First-principles data

Compound & Case & Theory & Shortest bond from adsorbate N to surface Ru [Å] \\
\hline
pyridine adsorbed on bare Ru(10-10) & coverage 1.09 per nm², intact & vdW-DF2 & 2.18 \\